First-principles data

Task: estimate the HSE06 ΔSCF on r²SCAN geometries result for an O atom (neighbours Ga at 1.86 Å (which has 5 O), In at 2.09 Å (5 O), In at 2.12 Å (5 O); 3.39 Å from the defect) at an O vacancy holding one H (charge -1; as H on metal; the missing O was bonded to 3 In and 1 Zn; nearest metals Zn at 1.6 Å, In at 2.0 Å, In at 2.3 Å, In at 2.5 Å and Ga at 3.6 Å) in amorphous-phase InGaZnO4 (remark: not checked against measurements; a learned potential made the glass; metals trap two of the electrons, and in HSE06 such forms are almost never as stable as charge +1; without the cell's charged background, about 0.2 eV higher per unit of positive charge).
Answer: core-level O 1s binding-energy shift (relative to its element's mean in the defect-free film) -0.40 eV

Task: estimate the r²SCAN ΔSCF on r²SCAN+rVV10 geometries result for an O atom (in C3H11HfO3Si; bonded to Si and Hf) of the adsorbed product of the step Hf-O-H* + SiMe3(NMe2) → Hf-O-SiMe3* + HNMe2 (earlier: HfCl4 binds at O-H and loses Cl as HCl, then H2O replaces the grafted group's Cl with OH, releasing HCl (three times)) on (101) face of alpha-cristobalite SiO2 carrying 4.9 hydroxyls per square nanometre as single silanols (adsorbed at a surface density of 0.61 × 10¹⁴ per cm²) (remark: not checked against measurements; the product may have lower forms).
Answer: core-level O 1s binding-energy shift (relative to O bonded to 2 H in gaseous H2O) -3.34 eV, initial-state part of the O 1s shift (relative to O bonded to 2 H in gaseous H2O) -0.26 eV and final-state (screening) part of the O 1s shift (relative to O bonded to 2 H in gaseous H2O) -3.08 eV

Task: estimate the r²SCAN ΔSCF result for an oxygen-site vacancy neighboring an oxygen-site vacancy in monoclinic zirconium oxide (charge 0, on the O site with 4 Zr at 2.15 to 2.27 Å, atom: O with 4 Zr at 2.13 to 2.34 Å, 2.5 Å from the defect) (remark: such values missed their lab check).
Answer: core-level O 1s binding-energy shift (relative to the same site in the perfect crystal) 0.07 eV, core-level O 1s binding-energy shift (relative to the mean over O's sites in the perfect crystal) 0.29 eV, initial-state part of the O 1s shift (relative to the same site in the perfect crystal) 0.18 eV and final-state (screening) part of the O 1s shift (relative to the same site in the perfect crystal) -0.11 eV